{"compound": "zinc-blende GaAs", "space_group": "F-43m", "system": "vacancy of As, charge +3, atom: As with 4 Ga at 2.39 to 2.50 Å, 4.1 Å from the defect", "method": "HSE06 ΔSCF on r2SCAN geometries", "remark": "such values missed their lab check; one k-point can split like atoms by about 0.3 eV", "ΔBE(As 3d) vs. defect-free bulk [eV]": 0.79}